## Ba2BiI [R-3m, #166]
r2SCAN+rVV10 results
direction-averaged hole mass mh (harmonic mean): 0.575 m0

## CsRbAu2SSe [Amm2]
DFT (PBEsol) results
direction-averaged hole mass mh (harmonic mean): 0.320 m0

## Mo2VReS8 [Imm2, #44]
rev-vdW-DF2 results
direction-averaged hole mass mh (harmonic mean): 0.887 m0

## Pb2LaNbO6 [C2/m, #12]
DFT (PBEsol) results
direction-averaged hole mass mh (harmonic mean): 0.819 m0
Voigt–Reuss–Hill shear modulus: 35.65 GPa
Young's modulus (Voigt–Reuss–Hill average): 95.74 GPa
ν (Hill average): 0.343
longitudinal sound velocity vl (polycrystalline): 4.292 km/s

## Zr6MoWN12 [Cm, #8], uniaxially strained by +1.5% along [010]
r2SCAN meta-GGA results
remark: doubtful
direction-averaged hole mass mh (harmonic mean): 1.530 m0

## CsKSn2As2 [P3m1, #156]
DFT (PBEsol) results
direction-averaged hole mass mh (harmonic mean): 0.265 m0
Voigt–Reuss–Hill shear modulus: 16.22 GPa
Young's modulus (Voigt–Reuss–Hill average): 40.56 GPa
elastic stiffness c11: 51.18 GPa
elastic stiffness c12: 18.05 GPa

## Mg2Sn2P3As [C2, #5]
r2SCAN meta-GGA results
direction-averaged hole mass mh (harmonic mean): 0.289 m0
Voigt–Reuss–Hill shear modulus: 28.33 GPa
Young's modulus (Voigt–Reuss–Hill average): 73.46 GPa
ν (Hill average): 0.297
longitudinal sound velocity vl (polycrystalline): 5.164 km/s

## Ge2PbS3 [P-3m1, #164]
TASK results
direction-averaged hole mass mh (harmonic mean): 0.079 m0

## C2H6Zn [P2_1/c, #14]
rVV10 results
remark: doubtful
direction-averaged hole mass mh (harmonic mean): 2.628 m0

## NaAg2InCl6 [R3, #146]
DFT (PBEsol) results
remark: doubtful
direction-averaged hole mass mh (harmonic mean): 2.138 m0

## C6Al2Cl10N2S4 [P-1, #2], under 1.5 GPa pressure
rVV10 results
direction-averaged hole mass mh (harmonic mean): 2.868 m0

## Sn2SiGeO8 [Pmma, #51]
r2SCAN meta-GGA results
direction-averaged hole mass mh (harmonic mean): 1.461 m0